Computed values

Rh2Al9 in P21/c | r²SCAN | crystal density 4.25 g/cm^3 | formation energy ΔEcp relative to the most competing phases -5 meV/atom | cohesive energy 4.45 eV/atom | density of states at the Fermi level 0.20 per eV per atom
Ba3MoO6 in Fm-3m | BEEF-vdW | crystal density 5.63 g/cm^3
YZrSb in I4/mmm, no. 139 | r2SCAN+rVV10 | crystal density 6.64 g/cm^3 | formation energy ΔEcp relative to the most competing phases 13 meV/atom | cohesive energy 5.31 eV/atom | density of states at the Fermi level 0.94 per eV per atom
KBrCl4 in I4/mcm | r2SCAN+rVV10 | crystal density 2.50 g/cm^3 | formation energy ΔEcp relative to the most competing phases 61 meV/atom | cohesive energy 2.12 eV/atom
KNbS3 in Cmc2_1, no. 36 | r²SCAN | crystal density 2.71 g/cm^3 | cohesive energy 4.50 eV/atom
SrIn4I6 in P4/mnc, no. 128 | r2SCAN+rVV10 | crystal density 5.15 g/cm^3 | formation energy ΔEcp relative to the most competing phases 46 meV/atom | cohesive energy 2.80 eV/atom
Y2Au2Tl in P4/mbm | r²SCAN | crystal density 10.87 g/cm^3 | formation energy ΔEcp relative to the most competing phases -36 meV/atom | cohesive energy 4.26 eV/atom | density of states at the Fermi level 0.60 per eV per atom
TlNbI6 in R-3, no. 148 | r2SCAN+rVV10 | crystal density 5.45 g/cm^3 | formation energy ΔEcp relative to the most competing phases 44 meV/atom | cohesive energy 2.76 eV/atom
NaBiP2Se6 in Pc, no. 7 | r²SCAN | crystal density 4.94 g/cm^3 | formation energy ΔEcp relative to the most competing phases 19 meV/atom | cohesive energy 2.97 eV/atom
Li2RhSb in F-43m | r2SCAN+rVV10 | crystal density 6.61 g/cm^3 | formation energy ΔEcp relative to the most competing phases 85 meV/atom | cohesive energy 3.54 eV/atom | density of states at the Fermi level 0.44 per eV per atom
MgI2·2H2O in C2/m, no. 12 | rev-vdW-DF2 | crystal density 3.31 g/cm^3 | formation energy ΔEcp relative to the most competing phases -13 meV/atom
bismuth telluroiodide in P-3m1, no. 164 | rev-vdW-DF2 | crystal density 6.70 g/cm^3 | formation energy ΔEcp relative to the most competing phases -30 meV/atom; vs experiment: BiTeI (P3m1): density = 6.91 g/cm³ (experimental density)